Computed values

With DFT-r2SCAN, we obtain for MgTi₄Co₅ (space group P4/mmm) (remark: metallic, and in good metals electrons carry most of the heat) a ratio of bulk modulus to shear modulus of 1.50, a v_l of 6.23 km/s, a transverse sound velocity of 3.70 km/s, an average sound velocity of 4.09 km/s, a T_D of 513 K and a minimum phonon thermal conductivity of 1.3 W m-1 K-1. With r2SCAN+rVV10, we obtain for TlInSiS4 (space group Pnma) a density of states effective mass for electrons of 1.2 m_e, a CB effective density of states at room temperature of 3.3e+19 cm⁻³, a splitting between the lowest and second-lowest conduction bands of 0.00 eV, a hole effective mass of 2.9 m_e, a hole DOS mass m_dh of 5.6 m_e and an effective density of states for holes at room temperature of 3.3e+20 cm⁻³. Calculations on Ra₂GeF₈ (space group C2/m) with DFT-r2SCAN yield a mean Bader atomic volume of radium of 27.9 Å³, a mean Bader atomic volume of germanium of 5.4 Å³ and a mean Bader atomic volume of fluorine of 14.8 Å³. With DFT-r2SCAN, we obtain for Sc2W3O12 (space group Pbcn) a K_0 of 35 GPa. Calculations on SrRhBi (space group P2₁/m) with r2SCAN+rVV10 yield a Sr 4d PDOS at E_F (states/eV/Sr atom) of 0.19, a Rh 4d PDOS at E_F (states/eV/Rh atom) of 0.59, a Bi 6s PDOS at E_F (states/eV/Bi atom) of 0.003 and a Bi 6p PDOS at E_F (states/eV/Bi atom) of 0.41. With DFT-r2SCAN, we obtain for Nb₆FePd (space group I4/mmm) a plasma frequency ω_p of 3.68 eV, an RMS Fermi velocity of 2.88 ×10⁵ m/s, an interconnect figure of merit ρλ of 12.5 ×10⁻¹⁶ Ω m², a lowest plasma frequency ω_p of 3.11 eV, a plasma frequency along the direction where it is highest of 3.93 eV and a resistivity × MFP along the best axis of 11.3 ×10⁻¹⁶ Ω m². Calculations on Li₂Ca₃N₆ (space group Pmma) with DFT-r2SCAN yield a reflectivity for light of wavelength 450 nm of 32 %, a reflectivity for light of wavelength 550 nm of 48 %, a reflectivity for light of wavelength 633 nm of 55 % and a reflectivity for light of wavelength 650 nm of 56 %. Calculations on Mg2MnRhAs2 (space group Ibam) with DFT-r2SCAN yield a density of states at the Fermi level of 0.51 per eV per atom. With DFT-r2SCAN, we obtain for Sc₂HfCo₂ (space group C2/c) a ρλ along the worst axis of 25.3 ×10⁻¹⁶ Ω m². With DFT-r2SCAN, we obtain for SrLaAgSi₃ (space group Fmmm) a Sr 4d PDOS at E_F (states/eV/Sr atom) of 0.41, a La 5d PDOS at E_F (states/eV/La atom) of 1.29, a La 4f PDOS at E_F (states/eV/La atom) of 0.071, an Ag 4d PDOS at E_F (states/eV/Ag atom) of 0.070 and a Si 3p PDOS at E_F (states/eV/Si atom) of 0.22. Calculations on Y₆AgS₅ (space group C2/m) with DFT-r2SCAN yield an average net Bader charge per Ag atom of -1.93 e, an average net Bader charge per Y atom of 1.73 e and an average net Bader charge per S atom of -1.69 e. Calculations on TlHSO₄ (space group P2₁/c) with r2SCAN+rVV10 yield an energy above hull (E_hull) of 0.0 meV per atom, a cohesion energy of 4.09 eV atom⁻¹, a ρ of 5.15 g/cm³ and a formation energy with SOC of -1.319 eV atom⁻¹.